Within transition-state theory on rev-vdW-DF2//r2SCAN+rVV10 (no better than guessing on published processes), the initial uptake of Mo(CO)6 after the inhibitor isopropanol (100 Pa; a layer with a one-molecule gap in each cell wherever it stays) on bare W(110) vs. amorphous Si3N4 (4.3 nm⁻² NH2, 4.3 nm⁻² NH) (p_precursor = 10 Pa) (remark: this method missed its lab check on sticking probabilities; first steps on ideal surfaces, not a film's selectivity; one patch of a glass that a learned potential made; the slab has a lower form; this approach missed its lab check on selectivity; uptake on Si3N4 is rough; uptake on W(110) is rough) is found to have a log10 of the uptake rate on W(110) over that on Si3N4 (150 °C) of 0.7, a log10 of the uptake rate on W(110) over that on Si3N4 (250 °C) of 0.2 and a log10 of the uptake rate on W(110) over that on Si3N4 (350 °C) of -0.1.